{"formula": "wurtzite GaN", "sg": "P63mc", "case": "Ca on Ga's site next to Ge on Ga's site, charge +1, spin 1/2, about C1 symmetry, nucleus: Ca with 4 N at 2.19 to 2.27 Å, part of the defect, 2.25 Å from the atom with the most spin", "xc": "DFT-HSE06", "remark": "the isotropic part lacks core polarization", "Ca-43 hyperfine principal value with the smallest modulus [MHz]": -8.35, "intermediate-magnitude principal value of the ⁴³Ca hyperfine tensor [MHz]": -8.45, "largest-magnitude principal value of the ⁴³Ca hyperfine tensor [MHz]": -29.5}
{"formula": "β-Ga2O3", "sg": "C2/m, monoclinic", "case": "(In_Ga–Ca_Ga) defect complex, charge +1, spin 1, on the Ga site with 6 O at a mean 2.00 Å and the Ga site with 6 O at a mean 2.00 Å, about C1 symmetry, nucleus: Ca with 6 O at 2.13 to 2.32 Å, part of the defect, 2.32 Å from the atom with the most spin", "xc": "DFT-HSE06", "remark": "the isotropic part lacks core polarization", "Ca-43 hyperfine principal value with the smallest modulus [MHz]": 1.73, "intermediate-magnitude principal value of the ⁴³Ca hyperfine tensor [MHz]": 2.36, "largest-magnitude principal value of the ⁴³Ca hyperfine tensor [MHz]": 2.79}